DFT results

* amorphous oxide with a metal composition of In:Ga:Zn = 2:3:1, O atom (bonded to 2 In, 1 Ga and 1 Zn; 3.00 Å from the defect) at interstitial H (charge -1; as H on metal; nearest metals Ga at 1.9 Å, In at 1.9 Å, Ga at 3.0 Å, Ga at 3.2 Å and Ga at 3.3 Å): HSE06 on r²SCAN geometries (remark: such values missed their lab check; a learned potential made the glass; usually not the lowest form at this charge) ¹⁷O C_Q -4.99 MHz
* reaction Mo(CH2CHCH2)Cp(CO)2* → Mo(CH2CHCH2)Cp(CO)* + CO* on Mo(321) precovered with 10.8 O per nm², periodic surface cell of 1.67 square nanometres: RPBE//rev-vdW-DF2 (remark: the barrier may be far too high, as the path may not begin at the reactant's lowest pose; the saddle has no imaginary mode on a rigid slab; the clean surface was searched harder than the layer; it binds differently on the clean surface) transition-state destabilisation relative to the clean surface, both energies referenced to the gas (positive = less stable) 5.53 eV
* amorphous InZnO_x (In/Zn = 1/1), In atom (bonded to 5 O; 3.63 Å from the defect) at an O vacancy (charge +2; the missing O was bonded to 4 In; nearest metals In at 2.2 Å, In at 2.3 Å, In at 2.4 Å, In at 2.8 Å and Zn at 3.2 Å): HSE06 on r²SCAN geometries (remark: such values missed their lab check, which had only other elements; a learned potential made the glass) ¹¹⁵In NQCC (C_Q) 336 MHz
* Sb2Te3, recoiling Sb atom, tetradymite structure, bonded to 6 Te, 140-atom cell at 0 K, at r2SCAN+rVV10's lattice, kicked about 3° off the line of one of its bonds, away from that neighbour, 3° from pointing at a bonded neighbour, 127° from the c axis, on a line that passes 0.2 Å from the Te atom 3.2 Å ahead, one trajectory after a recoil of 22.6 eV: r²SCAN molecular dynamics potential energy relative to the perfect crystal at 864.93 fs 7.59 eV